Relaxed structures from a DFT study of interstitial Mn in Ge4Se3S (P-1)

They can include metastable forms and reference structures, such as a clean host or a free molecule. Learned potentials proposed many of the starting structures, and made any amorphous part.

A periodic cell (Ge72MnS18Se54, charge +3, atomic moments summing to 3.8 μB), relaxed in r2SCAN+rVV10:
145
Lattice="7.2487 8.5952 -10.8559 7.1351 8.7137 10.8612 10.3895 -8.62 10.8881" pbc="T T T"
Mn 9.779 7.8 -7.389
S 5.365 6.348 -6.933
Ge 7.437 6.885 -5.915
Ge 10.33 10.156 -5.9
Ge 10.11 7.523 -4.082
Ge 7.58 4.611 -4.048
Ge 12.411 10.351 -4.035
Se 10.098 5.013 -3.804
S 12.459 7.956 -3.751
Se 4.711 2.173 -1.642
Se 10.591 2.157 -1.645
Se 7.119 5.082 -1.598
Se 13.017 5.061 -1.608
Se 9.517 7.923 -1.645
Se 11.918 10.854 -1.625
Ge 8.072 1.84 -1.414
Ge 13.952 1.832 -1.383
Ge 2.18 1.936 -1.415
Ge 7.002 7.591 -1.418
Ge 12.899 7.589 -1.351
Ge 11.763 13.419 -1.417
Ge 4.595 4.71 -1.325
Ge 10.523 4.678 -1.284
Ge 9.45 10.439 -1.288
Ge 6.042 1.007 1.368
Ge 11.913 1.044 1.355
Ge 17.784 1.04 1.391
Ge 8.489 3.89 1.444
Ge 14.367 3.923 1.431
Ge 10.886 6.806 1.369
Ge 16.744 6.845 1.363
Ge 13.324 9.718 1.447
Ge 15.707 12.655 1.378
Se 3.541 0.641 1.596
Se 9.4 0.68 1.648
Se 8.374 6.441 1.613
Se 14.232 6.467 1.634
Se 10.791 9.349 1.628
Se 15.283 0.674 1.655
Se 5.957 3.568 1.667
Se 11.838 3.582 1.653
Se 17.747 3.571 1.68
Se 16.649 9.376 1.659
Se 13.173 12.267 1.651
Se 15.626 15.175 1.667
S 10.023 -2.243 3.768
S 8.921 3.553 3.811
S 14.796 3.564 3.804
Se 5.432 6.517 3.844
S 7.852 9.332 3.769
S 13.732 9.338 3.81
S 4.253 -2.306 3.896
Se 6.414 0.704 3.873
Se 12.33 0.693 3.852
Se 18.197 0.716 3.934
Se 11.283 6.474 3.868
Se 17.157 6.496 3.87
Se 10.179 12.223 3.858
Se 16.074 12.301 3.883
S 3.123 3.699 3.954
Ge 12.392 -1.864 4.137
Ge 8.947 1.127 4.132
Ge 14.832 1.136 4.123
Ge 11.31 3.911 4.138
Ge 17.175 3.948 4.144
Ge 7.942 6.915 4.079
Ge 13.814 6.904 4.121
Ge 10.228 9.685 4.099
Ge 16.111 9.731 4.144
Ge 12.689 12.612 4.142
Ge 6.573 -1.824 4.181
Ge 5.54 3.992 4.152
Ge 18.583 12.613 4.162
Ge 9.97 7.511 6.592
Ge 14.39 -1.073 6.728
Ge 8.69 -1.045 6.733
Ge 11.002 1.753 6.717
Ge 16.78 1.848 6.666
Ge 13.485 4.748 6.695
Ge 7.557 4.805 6.726
Ge 19.366 4.904 6.736
Ge 15.824 7.567 6.718
Ge 12.348 10.549 6.725
Ge 18.308 10.519 6.73
Ge 6.227 -3.993 6.755
Ge 12.053 -4.003 6.773
Se 8.739 -3.582 7.042
S 16.85 -0.633 7.011
Se 7.614 2.231 7.016
Se 13.521 2.191 7.009
Se 19.333 2.281 7.039
S 9.965 5.123 7.017
Se 12.453 7.98 6.969
Se 18.34 7.972 7.044
Se 14.578 -3.595 7.063
S 11.066 -0.657 7.084
S 15.863 5.14 7.057
S 21.74 5.167 7.11
S 14.743 10.931 7.062
S 20.673 10.896 7.096
Se 8.158 -0.661 9.223
Se 14.04 -0.681 9.223
Se 10.552 2.228 9.223
Se 16.456 2.207 9.178
Se 7.045 5.121 9.22
Se 12.946 5.09 9.181
Se 18.82 5.086 9.228
Se 15.356 8.014 9.221
Se 9.386 8.079 9.154
Se 9.231 -6.438 9.263
Se 11.638 -3.539 9.269
Se 21.235 8.005 9.273
Ge 10.428 4.75 9.366
Ge 16.295 4.755 9.426
Ge 12.869 7.62 9.44
Ge 11.507 -1.003 9.469
Ge 8.052 1.868 9.543
Ge 13.94 1.855 9.516
Ge 6.873 7.649 9.52
Ge 9.134 -3.899 9.555
Ge 18.731 7.625 9.559
Ge 10.561 7.096 11.273
Ge 15.391 -1.799 12.237
Ge 14.282 3.998 12.235
Ge 11.928 1.105 12.293
Ge 17.804 1.074 12.301
Ge 20.191 3.96 12.251
Ge 16.675 6.851 12.273
Ge 13.035 -4.77 12.395
Ge 22.656 6.852 12.389
Se 12.894 -2.206 12.506
Se 15.283 0.744 12.503
Se 11.778 3.639 12.518
Se 17.674 3.608 12.484
Se 20.12 6.489 12.534
Se 14.163 6.529 12.553
S 12.379 0.719 14.658
Se 14.706 3.646 14.718
Ge 12.439 -1.694 14.989
Ge 14.76 1.095 14.992
Ge 17.226 4.054 14.972
Ge 14.433 -0.993 17.635
Ge 16.885 1.938 17.634
Se 16.955 -0.614 17.913
S 19.267 2.296 17.968

A periodic cell (Ge72MnS18Se54, charge -1, atomic moments summing to 2.7 μB), relaxed in r2SCAN+rVV10:
145
Lattice="7.2487 8.5952 -10.8559 7.1351 8.7137 10.8612 10.3895 -8.62 10.8881" pbc="T T T"
S 5.625 6.463 -7.02
Se 7.858 9.238 -7.045
Ge 8.069 6.662 -6.794
Ge 10.389 9.754 -6.646
Ge 13.419 4.654 -4.062
Ge 12.362 10.358 -4.075
Ge 7.505 4.734 -4.023
Ge 9.867 7.628 -4.045
Se 10.05 5.073 -3.836
S 7.172 7.435 -3.796
S 12.456 7.988 -3.732
Se 4.692 2.195 -1.631
Se 10.578 2.19 -1.596
Se 12.981 5.093 -1.575
Se 11.894 10.878 -1.598
Se 7.152 4.981 -1.492
Se 9.597 7.938 -1.518
Ge 8.042 1.835 -1.394
Ge 13.93 1.846 -1.413
Ge 2.175 1.863 -1.423
Ge 7.039 7.564 -1.437
Ge 12.849 7.656 -1.405
Ge 11.757 13.413 -1.419
Ge 4.626 4.729 -1.332
Ge 10.463 4.736 -1.348
Ge 9.391 10.479 -1.349
Ge 17.81 1.046 1.311
Ge 6.049 1.067 1.372
Ge 11.938 1.051 1.364
Ge 14.37 3.915 1.444
Ge 10.852 6.839 1.384
Ge 16.753 6.797 1.413
Ge 15.649 12.565 1.351
Ge 8.486 3.927 1.461
Ge 13.279 9.721 1.467
Se 15.306 0.678 1.594
Se 15.583 15.113 1.566
Se 3.55 0.687 1.685
Se 9.449 0.681 1.697
Se 5.96 3.6 1.697
Se 11.853 3.583 1.702
Se 17.744 3.56 1.66
Se 14.24 6.434 1.7
Se 8.344 6.468 1.668
Se 16.659 9.338 1.694
Se 10.764 9.378 1.697
Se 13.144 12.258 1.704
S 4.138 -2.223 3.801
S 14.843 3.503 3.848
S 3.051 3.573 3.821
S 8.923 3.57 3.839
S 7.842 9.345 3.809
S 13.736 9.329 3.838
S 10.017 -2.231 3.853
Se 6.47 0.713 3.875
Se 12.376 0.688 3.892
Se 5.383 6.511 3.867
Se 11.257 6.498 3.893
Se 17.164 6.461 3.909
Se 10.183 12.275 3.876
Se 16.065 12.256 3.857
Ge 14.815 1.148 4.028
Ge 12.425 -1.876 4.213
Ge 6.518 -1.844 4.172
Ge 8.977 1.145 4.183
Ge 17.24 3.893 4.198
Ge 5.437 3.962 4.183
Ge 11.301 3.95 4.191
Ge 7.904 6.924 4.162
Ge 13.781 6.91 4.191
Ge 10.22 9.716 4.178
Ge 16.119 9.703 4.179
Ge 12.703 12.694 4.242
Ge 18.584 12.664 4.154
Mn 16.348 -0.192 5.516
Ge 14.172 -1.038 6.62
Ge 16.814 2.127 6.629
Ge 12.101 -3.987 6.774
Ge 8.606 -0.963 6.805
Ge 10.944 1.841 6.789
Ge 19.358 4.732 6.762
Ge 7.572 4.777 6.752
Ge 13.432 4.808 6.775
Ge 9.902 7.595 6.771
Ge 15.736 7.626 6.841
Ge 12.436 10.536 6.757
Ge 18.24 10.548 6.783
Se 8.694 -3.533 7.045
Se 14.603 -3.544 7.032
Se 13.483 2.241 7.023
Se 19.372 2.192 7.017
S 10.982 -0.583 7.096
Se 7.638 2.227 7.051
S 21.731 5.147 7.101
S 9.955 5.164 7.093
S 15.802 5.199 7.106
Se 12.429 7.984 7.055
Se 18.285 7.997 7.058
S 14.778 10.863 7.127
S 20.628 10.928 7.091
Se 14.047 -0.658 9.121
Se 16.425 2.195 9.148
Se 9.215 -6.43 9.233
Se 7.036 5.132 9.234
Se 18.802 5.094 9.239
Se 11.632 -3.51 9.252
Se 8.163 -0.655 9.291
Se 10.546 2.268 9.279
Se 12.909 5.117 9.261
Se 9.459 8.039 9.258
Se 15.347 7.991 9.33
Se 21.222 8.016 9.257
Ge 11.504 -0.964 9.448
Ge 9.125 -3.887 9.531
Ge 13.94 1.852 9.504
Ge 16.274 4.739 9.46
Ge 10.384 4.805 9.463
Ge 18.715 7.632 9.542
Ge 6.943 7.673 9.508
Ge 8.043 1.88 9.553
Ge 12.834 7.649 9.566
Ge 15.399 -1.796 12.236
Ge 14.297 3.987 12.238
Ge 13.025 -4.711 12.325
Ge 11.938 1.071 12.32
Ge 17.825 1.073 12.309
Ge 20.189 3.983 12.253
Ge 10.872 6.868 12.291
Ge 22.62 6.851 12.3
Ge 16.736 6.846 12.352
Se 12.878 -2.166 12.498
Se 15.296 0.745 12.511
Se 11.786 3.614 12.52
Se 17.672 3.621 12.506
Se 14.205 6.526 12.546
Se 20.114 6.516 12.541
S 12.382 0.708 14.685
Se 14.7 3.639 14.736
Ge 12.447 -1.717 14.994
Ge 14.769 1.083 15.007
Ge 17.221 4.05 15.005
Ge 14.409 -1.022 17.617
Ge 16.879 1.933 17.606
Se 16.935 -0.617 17.884
S 19.261 2.305 17.961

A periodic cell (Ge72MnS18Se54, charge +2, atomic moments summing to 4.5 μB), relaxed in r2SCAN+rVV10:
145
Lattice="7.2487 8.5952 -10.8559 7.1351 8.7137 10.8612 10.3895 -8.62 10.8881" pbc="T T T"
Mn 9.779 7.774 -7.523
S 5.375 6.35 -6.953
Ge 7.466 6.877 -5.961
Ge 10.303 10.125 -5.966
Ge 7.6 4.593 -4.086
Ge 10.14 7.5 -4.122
Se 10.115 4.989 -3.805
S 12.487 7.949 -3.762
Se 4.721 2.168 -1.664
Se 9.525 7.914 -1.67
Se 10.598 2.135 -1.628
Se 13.026 5.049 -1.616
Se 7.127 5.061 -1.633
Se 11.927 10.844 -1.638
Ge 7.015 7.578 -1.453
Ge 8.074 1.826 -1.42
Ge 13.945 1.826 -1.401
Ge 2.193 1.92 -1.434
Ge 12.908 7.581 -1.361
Ge 11.768 13.408 -1.437
Ge 4.601 4.701 -1.345
Ge 10.53 4.661 -1.279
Ge 9.457 10.424 -1.315
Ge 11.906 1.045 1.348
Ge 10.878 6.814 1.348
Ge 6.048 1.016 1.351
Ge 17.792 1.047 1.392
Ge 8.482 3.897 1.427
Ge 14.365 3.923 1.428
Ge 16.74 6.853 1.352
Ge 13.319 9.712 1.435
Ge 15.703 12.636 1.362
Se 3.539 0.675 1.52
Se 9.397 0.687 1.629
Se 15.288 0.677 1.648
Se 5.95 3.58 1.634
Se 11.838 3.583 1.636
Se 8.364 6.454 1.588
Se 14.226 6.471 1.626
Se 10.783 9.354 1.599
Se 13.162 12.26 1.629
Se 15.592 15.162 1.56
Se 17.737 3.579 1.675
Se 16.639 9.386 1.652
S 10.009 -2.228 3.783
S 8.917 3.564 3.796
S 14.792 3.566 3.804
Se 5.416 6.52 3.835
S 7.846 9.341 3.76
S 13.725 9.347 3.802
Se 10.173 12.234 3.843
Se 6.404 0.713 3.857
Se 12.319 0.699 3.855
Se 18.183 0.725 3.944
S 3.103 3.698 3.923
Se 11.277 6.478 3.856
Se 17.147 6.5 3.857
Se 16.059 12.321 3.864
S 4.251 -2.299 3.975
Ge 12.383 -1.859 4.123
Ge 8.938 1.135 4.12
Ge 14.831 1.138 4.12
Ge 11.307 3.916 4.125
Ge 5.524 3.989 4.126
Ge 17.172 3.953 4.142
Ge 7.929 6.923 4.061
Ge 13.81 6.917 4.117
Ge 10.227 9.695 4.077
Ge 16.107 9.76 4.142
Ge 12.693 12.615 4.116
Ge 6.587 -1.828 4.169
Ge 18.595 12.615 4.163
Ge 9.992 7.486 6.548
Ge 16.802 1.829 6.612
Ge 6.23 -4.003 6.738
Ge 14.402 -1.084 6.71
Ge 8.69 -1.038 6.732
Ge 11.005 1.752 6.706
Ge 13.477 4.741 6.69
Ge 7.566 4.784 6.698
Ge 19.357 4.891 6.728
Ge 15.821 7.553 6.709
Ge 12.358 10.536 6.702
Ge 18.29 10.512 6.732
Ge 12.052 -4.008 6.755
Ge 5.171 1.75 6.792
Se 8.746 -3.58 7.03
Se 14.581 -3.603 7.039
S 16.865 -0.65 6.982
Se 7.635 2.212 6.994
Se 13.524 2.185 6.997
Se 19.344 2.269 7.01
S 9.979 5.104 7.004
S 15.862 5.127 7.04
Se 12.467 7.968 6.959
Se 18.338 7.96 7.03
S 14.755 10.914 7.045
S 11.079 -0.662 7.071
S 21.735 5.161 7.086
S 20.665 10.886 7.083
Se 16.468 2.196 9.141
Se 9.396 8.064 9.107
Se 8.171 -0.673 9.237
Se 14.05 -0.69 9.21
Se 10.56 2.211 9.214
Se 7.049 5.102 9.196
Se 12.955 5.086 9.179
Se 18.825 5.078 9.222
Se 15.375 7.999 9.218
Se 9.23 -6.451 9.262
Se 11.644 -3.556 9.255
Se 21.238 7.997 9.26
Ge 10.438 4.737 9.363
Ge 16.299 4.74 9.41
Ge 12.885 7.614 9.443
Ge 9.134 -3.912 9.541
Ge 11.517 -1.013 9.45
Ge 13.961 1.844 9.502
Ge 8.056 1.854 9.536
Ge 6.886 7.625 9.507
Ge 18.727 7.617 9.547
Ge 10.562 7.1 11.228
Ge 15.383 -1.784 12.223
Ge 14.266 4.018 12.229
Ge 20.174 3.971 12.231
Ge 11.915 1.131 12.274
Ge 17.793 1.08 12.286
Ge 16.666 6.856 12.273
Ge 13.025 -4.752 12.377
Ge 22.646 6.85 12.366
Se 12.886 -2.185 12.504
Se 15.273 0.757 12.48
Se 17.655 3.615 12.475
Se 11.758 3.668 12.504
Se 14.145 6.546 12.512
Se 20.104 6.499 12.504
S 12.366 0.732 14.645
Se 14.687 3.66 14.725
Ge 12.428 -1.68 14.982
Ge 14.75 1.108 14.977
Ge 17.212 4.067 14.969
Ge 14.432 -1.001 17.617
Ge 16.874 1.933 17.625
Se 16.953 -0.617 17.894
S 19.263 2.29 17.95

A periodic cell (Ge72MnS18Se54, charge +1, atomic moments summing to 3.8 μB), relaxed in r2SCAN+rVV10:
145
Lattice="7.2487 8.5952 -10.8559 7.1351 8.7137 10.8612 10.3895 -8.62 10.8881" pbc="T T T"
Se 7.938 9.405 -7.083
Ge 8.401 6.907 -6.625
Ge 7.543 4.654 -4.099
Ge 10 7.587 -4.087
Ge 12.346 10.407 -4.104
Se 10.082 5.048 -3.858
S 12.395 7.984 -3.797
Se 4.686 2.173 -1.636
Se 10.576 2.17 -1.644
Se 7.154 4.975 -1.565
Se 13.005 5.074 -1.629
Se 11.912 10.862 -1.62
Se 9.593 7.93 -1.549
Ge 8.053 1.841 -1.429
Ge 13.922 1.842 -1.447
Ge 2.161 1.855 -1.449
Ge 10.498 4.702 -1.363
Ge 12.858 7.619 -1.424
Ge 11.754 13.405 -1.442
Ge 4.618 4.703 -1.329
Ge 9.406 10.478 -1.333
Ge 7.233 7.394 -0.789
Ge 6.069 1.053 1.346
Ge 11.938 1.055 1.33
Ge 17.816 1.065 1.258
Ge 10.921 6.848 1.316
Ge 8.497 3.858 1.395
Ge 14.367 3.927 1.411
Ge 16.716 6.836 1.361
Ge 13.285 9.713 1.442
Ge 15.637 12.632 1.395
Se 15.291 0.696 1.522
Se 3.565 0.695 1.646
Se 9.448 0.678 1.643
Se 5.977 3.592 1.636
Se 11.848 3.589 1.634
Se 17.74 3.585 1.639
Se 8.377 6.445 1.58
Se 10.757 9.367 1.633
Se 13.121 12.252 1.645
Se 14.213 6.457 1.658
Se 16.613 9.365 1.665
Se 15.539 15.158 1.73
S 15.49 -2.289 3.701
S 4.22 -2.23 3.787
S 10.003 -2.231 3.79
Se 6.481 0.71 3.849
Se 12.399 0.678 3.841
S 14.828 3.514 3.796
S 3.111 3.587 3.796
S 8.93 3.569 3.773
Se 5.376 6.511 3.848
Se 11.233 6.486 3.833
S 7.82 9.334 3.79
S 13.704 9.347 3.817
Se 10.119 12.224 3.827
Se 17.126 6.467 3.862
Se 16.048 12.278 3.886
Ge 14.848 1.139 3.951
Ge 6.589 -1.859 4.099
Ge 12.444 -1.912 4.069
Ge 8.993 1.145 4.136
Ge 3.237 1.188 4.144
Ge 11.313 3.942 4.124
Ge 17.228 3.918 4.14
Ge 5.49 3.962 4.132
Ge 7.874 6.943 4.13
Ge 10.216 9.693 4.12
Ge 12.622 12.703 4.117
Ge 13.756 6.926 4.152
Ge 19.645 6.902 4.159
Ge 16.092 9.722 4.158
Mn 16.539 -0.669 4.922
Ge 6.188 -3.959 6.728
Ge 8.667 -1.003 6.731
Ge 19.335 4.732 6.744
Ge 7.569 4.778 6.743
Ge 13.455 4.751 6.73
Ge 9.89 7.573 6.749
Ge 15.769 7.565 6.731
Ge 18.239 10.53 6.724
Ge 12.35 10.557 6.73
Ge 12.07 -3.975 6.764
Ge 10.992 1.782 6.751
Ge 14.413 -0.983 6.89
Ge 16.815 1.863 6.852
Se 8.717 -3.555 7.007
Se 7.624 2.228 7.005
Se 13.523 2.195 7.016
Se 12.412 7.998 6.994
Se 18.297 7.977 7.001
Se 14.595 -3.54 7.062
S 11.052 -0.631 7.087
Se 19.367 2.178 7.056
S 9.956 5.147 7.06
S 15.832 5.141 7.068
S 21.718 5.129 7.075
S 14.733 10.939 7.06
S 20.627 10.919 7.051
S 16.819 -0.545 7.247
Se 9.203 -6.427 9.218
Se 8.132 -0.652 9.221
Se 10.545 2.244 9.236
Se 7.034 5.132 9.227
Se 12.916 5.111 9.216
Se 18.79 5.104 9.22
Se 9.453 8.024 9.238
Se 15.332 8.014 9.217
Se 21.21 8.011 9.222
Se 11.624 -3.533 9.252
Se 13.969 -0.639 9.339
Se 16.397 2.268 9.312
Ge 10.39 4.788 9.432
Ge 9.114 -3.892 9.509
Ge 11.437 -0.987 9.472
Ge 8.034 1.881 9.51
Ge 13.876 1.917 9.533
Ge 16.26 4.815 9.451
Ge 12.827 7.647 9.497
Ge 18.699 7.639 9.505
Ge 6.941 7.665 9.477
Ge 14.252 4.006 12.202
Ge 20.115 3.968 12.195
Ge 22.474 6.834 12.192
Ge 13.025 -4.694 12.303
Ge 15.332 -1.763 12.254
Ge 11.885 1.093 12.299
Ge 17.751 1.09 12.322
Ge 16.714 6.839 12.293
Ge 10.832 6.861 12.284
Se 19.941 6.515 12.402
Se 12.846 -2.155 12.511
Se 15.237 0.762 12.534
Se 11.746 3.632 12.492
Se 17.612 3.611 12.496
Se 14.178 6.539 12.467
S 12.327 0.727 14.672
Se 14.653 3.666 14.712
Ge 14.704 1.121 15.025
Ge 11.346 4.065 14.987
Ge 17.18 4.077 15.001
Ge 14.398 -1.042 17.593
Ge 16.876 1.939 17.593
Se 16.928 -0.62 17.865
S 19.261 2.31 17.935

A periodic cell (Ge72MnS18Se54, atomic moments summing to 3.2 μB), relaxed in r2SCAN+rVV10:
145
Lattice="7.2487 8.5952 -10.8559 7.1351 8.7137 10.8612 10.3895 -8.62 10.8881" pbc="T T T"
S 5.628 6.431 -7.031
Se 7.87 9.236 -7.047
Ge 8.095 6.645 -6.849
Ge 10.407 9.756 -6.654
Ge 13.427 4.641 -4.075
Ge 12.377 10.357 -4.082
Ge 7.521 4.689 -4.028
Ge 9.958 7.619 -4.045
Se 10.066 5.057 -3.839
S 7.177 7.438 -3.825
S 12.482 7.975 -3.744
Se 4.696 2.178 -1.627
Se 10.584 2.172 -1.591
Se 12.997 5.076 -1.585
Se 11.905 10.864 -1.605
Se 7.168 4.953 -1.505
Ge 7.069 7.536 -1.485
Se 9.621 7.931 -1.521
Ge 2.18 1.85 -1.429
Ge 8.049 1.821 -1.399
Ge 13.925 1.841 -1.423
Ge 12.872 7.636 -1.404
Ge 9.402 10.469 -1.351
Ge 11.766 13.4 -1.426
Ge 4.635 4.709 -1.34
Ge 10.478 4.715 -1.35
Ge 17.822 1.049 1.316
Ge 11.92 1.057 1.349
Ge 6.059 1.062 1.365
Ge 14.369 3.924 1.432
Ge 10.871 6.829 1.376
Ge 16.756 6.796 1.401
Ge 15.667 12.533 1.357
Ge 8.5 3.913 1.461
Ge 13.292 9.701 1.465
Se 15.617 15.089 1.547
Se 15.299 0.69 1.604
Se 17.751 3.552 1.646
Se 3.558 0.684 1.675
Se 9.435 0.675 1.681
Se 5.971 3.59 1.678
Se 11.853 3.585 1.679
Se 14.24 6.444 1.689
Se 8.359 6.459 1.653
Se 16.661 9.331 1.677
Se 10.776 9.365 1.678
Se 13.152 12.243 1.696
S 4.161 -2.231 3.804
S 10.023 -2.236 3.847
S 14.837 3.524 3.836
S 3.061 3.568 3.816
S 8.931 3.56 3.84
S 7.849 9.333 3.805
S 13.743 9.323 3.837
Se 6.473 0.708 3.875
Se 12.349 0.689 3.882
Se 5.391 6.503 3.857
Se 11.267 6.49 3.888
Se 17.159 6.46 3.904
Se 16.076 12.232 3.862
Se 10.188 12.263 3.868
Ge 14.777 1.177 3.996
Ge 7.915 6.91 4.14
Ge 12.421 -1.884 4.194
Ge 6.544 -1.847 4.16
Ge 8.983 1.137 4.178
Ge 11.312 3.941 4.177
Ge 17.249 3.901 4.182
Ge 5.45 3.953 4.164
Ge 13.79 6.906 4.185
Ge 10.232 9.704 4.161
Ge 16.133 9.68 4.172
Ge 12.705 12.655 4.226
Mn 16.313 -0.17 5.536
Ge 14.139 -1.079 6.632
Ge 16.837 2.152 6.634
Ge 12.094 -4.002 6.77
Ge 8.604 -0.983 6.8
Ge 10.939 1.825 6.778
Ge 19.358 4.73 6.763
Ge 7.577 4.764 6.754
Ge 13.425 4.803 6.77
Ge 9.915 7.574 6.759
Ge 15.747 7.614 6.822
Ge 12.432 10.52 6.758
Ge 18.237 10.537 6.78
Se 8.703 -3.551 7.035
Se 14.601 -3.566 7.024
Se 7.648 2.215 7.042
Se 13.478 2.237 6.998
Se 19.379 2.186 7.01
Se 12.439 7.971 7.047
Se 18.295 7.988 7.044
S 10.98 -0.596 7.082
S 9.962 5.147 7.09
S 21.732 5.143 7.098
S 15.801 5.191 7.09
S 14.784 10.845 7.117
S 20.63 10.92 7.085
Se 14.037 -0.667 9.122
Se 16.429 2.199 9.131
Se 9.209 -6.428 9.243
Se 11.641 -3.523 9.249
Se 7.046 5.122 9.238
Se 18.805 5.091 9.243
Se 9.464 8.023 9.246
Se 8.172 -0.663 9.295
Se 10.551 2.249 9.271
Se 12.919 5.104 9.262
Se 15.362 7.973 9.315
Se 21.218 8.005 9.254
Ge 11.5 -0.976 9.44
Ge 16.274 4.749 9.445
Ge 9.13 -3.887 9.526
Ge 13.933 1.849 9.473
Ge 10.396 4.787 9.459
Ge 18.708 7.627 9.535
Ge 6.952 7.658 9.496
Ge 8.048 1.867 9.551
Ge 12.848 7.635 9.558
Ge 15.389 -1.798 12.237
Ge 14.299 3.98 12.23
Ge 20.189 3.97 12.242
Ge 13.032 -4.709 12.318
Ge 11.938 1.069 12.312
Ge 17.826 1.069 12.315
Ge 16.735 6.841 12.34
Ge 22.617 6.844 12.325
Ge 10.908 6.861 12.294
Se 12.875 -2.161 12.502
Se 15.295 0.742 12.499
Se 11.787 3.614 12.515
Se 17.671 3.612 12.506
Se 14.209 6.517 12.529
Se 20.115 6.504 12.53
S 12.377 0.708 14.681
Se 14.699 3.643 14.733
Ge 12.442 -1.716 15.004
Ge 14.763 1.091 14.992
Ge 17.222 4.048 15.007
Ge 11.35 4.061 15.009
Ge 14.409 -1.03 17.622
Ge 16.878 1.929 17.62
Se 16.94 -0.625 17.888
S 19.261 2.294 17.956

A periodic cell (Ge32MnS8Se24, charge +1, atomic moments summing to 3.8 μB), relaxed in r2SCAN+rVV10 with forces of up to 0.11 eV/Å left:
65
Lattice="-11.7588 0.0165 -0.0215 3.5389 -2.9523 -10.8487 -3.7098 -11.5476 0.0072" pbc="T T T"
Ge -1.081 -7.548 -9.662
Ge -3.471 -10.546 -9.61
Ge -6.964 -7.657 -9.592
Ge -11.735 -13.368 -9.511
Ge -5.822 -13.438 -9.546
Ge -4.5 -4.806 -9.514
Ge 1.393 -4.751 -9.475
Ge -9.305 -10.531 -9.421
Se -3.594 -8.003 -9.386
Se -8.334 -13.82 -9.251
Se -5.954 -10.898 -9.265
Se -7.009 -5.138 -9.264
Se -1.147 -5.024 -9.304
Se -2.465 -13.782 -9.186
Se -9.446 -8.009 -9.212
Se -0.058 -10.852 -9.149
S -2.981 -10.989 -7.167
S -8.816 -10.924 -7.06
Se -6.511 -8.004 -7.067
Se -0.609 -7.715 -7.142
S -4.025 -5.205 -7.109
S -9.893 -5.091 -7.103
Ge -4.064 -7.557 -6.957
Se -7.563 -2.241 -7.03
Se -1.75 -2.228 -7.043
Ge -6.426 -10.562 -6.762
Ge -7.503 -4.77 -6.775
Ge -1.616 -4.832 -6.786
Ge -8.768 -13.336 -6.719
Ge -12.331 -10.856 -6.67
Ge -9.875 -7.479 -6.712
Ge 0.738 -1.865 -6.683
Mn -2.228 -9.082 -5.932
Ge -10.203 -9.737 -4.175
Ge -7.875 -6.93 -4.193
Ge -11.302 -3.926 -4.152
Ge -5.392 -3.946 -4.168
Ge -8.952 -1.145 -4.182
Ge -3.093 -1.137 -4.142
Ge -4.458 -9.687 -4.004
Ge -2.078 -6.778 -4.01
Se -10.153 -12.278 -3.877
Se -11.291 -6.464 -3.858
Se -5.357 -6.501 -3.869
Se -4.295 -12.23 -3.821
S -7.824 -9.341 -3.815
S -8.914 -3.553 -3.83
S -3.023 -3.548 -3.774
S -2.064 -9.22 -3.602
Se -10.689 -9.355 -1.66
Se -8.34 -6.452 -1.693
Se -5.946 -3.577 -1.684
Se -11.832 -3.536 -1.66
Se -9.381 -0.704 -1.653
Se -4.909 -9.311 -1.552
Se -3.526 -0.651 -1.644
Se -2.486 -6.389 -1.548
Ge -7.43 -9.675 -1.41
Ge -10.831 -6.819 -1.362
Ge -8.465 -3.915 -1.449
Ge -2.595 -3.849 -1.387
Ge -6.021 -1.048 -1.367
Ge -5.001 -6.765 -1.349
Ge -0.137 -1.034 -1.323
Ge -13.1 -9.807 -1.099

A periodic cell (Ge32MnS8Se24, charge +1, atomic moments summing to 3.8 μB), relaxed in r2SCAN+rVV10 with forces of up to 0.12 eV/Å left:
65
Lattice="-11.7588 0.0165 -0.0215 3.5389 -2.9523 -10.8487 -3.7098 -11.5476 0.0072" pbc="T T T"
Ge -5.95 -13.404 -9.692
Ge -3.505 -10.513 -9.605
Ge -7.012 -7.687 -9.606
Ge -1.103 -7.653 -9.57
Ge -11.819 -13.384 -9.514
Ge -9.398 -10.54 -9.496
Ge -4.477 -4.804 -9.477
Se -6.025 -10.868 -9.408
Ge 1.327 -4.739 -9.428
Se -8.42 -13.817 -9.269
Se -3.618 -7.991 -9.282
Se -2.533 -13.776 -9.208
Se -0.138 -10.89 -9.163
Se -9.504 -8.018 -9.244
Se -7.021 -5.152 -9.241
Se -1.175 -5.127 -9.225
S -3.024 -10.901 -7.177
Se -1.775 -2.273 -7.166
S -8.881 -10.932 -7.104
Se -6.559 -7.982 -7.083
S -4.082 -5.184 -7.083
S -9.977 -5.1 -7.078
Ge -6.581 -10.451 -6.978
Se -0.688 -7.946 -7.033
Se -7.614 -2.178 -7.028
Ge -8.771 -13.365 -6.754
Ge -4.008 -7.594 -6.769
Ge -0.651 -10.478 -6.663
Ge -9.924 -7.525 -6.727
Ge -1.704 -4.807 -6.725
Ge -7.629 -4.69 -6.682
Ge 0.82 -1.82 -6.621
Mn -4.801 -11.779 -5.816
Ge -10.261 -9.716 -4.172
Ge -7.95 -6.92 -4.164
Ge -2.072 -6.933 -4.135
Ge -5.443 -3.967 -4.136
Ge 0.414 -3.919 -4.101
Ge -3.139 -1.171 -4.051
Ge -9.053 -1.14 -4.121
Ge -4.389 -9.698 -4.012
Se -10.223 -12.259 -3.861
Se -11.319 -6.467 -3.876
S -2.009 -9.357 -3.788
S -7.887 -9.327 -3.839
Se -5.427 -6.514 -3.843
S -8.951 -3.554 -3.829
S -3.059 -3.58 -3.783
Se -4.318 -12.283 -3.507
Se -10.808 -9.338 -1.69
Se -8.386 -6.439 -1.674
Se -5.982 -3.564 -1.661
Se -4.939 -9.336 -1.575
Se -2.502 -6.464 -1.633
Se -11.827 -3.658 -1.591
Se -9.357 -0.69 -1.587
Se -3.591 -0.663 -1.607
Ge -8.498 -3.91 -1.453
Ge -13.314 -9.699 -1.422
Ge -7.465 -9.676 -1.443
Ge -10.891 -6.803 -1.365
Ge -2.61 -3.93 -1.395
Ge -6.095 -1.034 -1.36
Ge -5.008 -6.808 -1.333
Ge -11.696 -1.252 -0.731
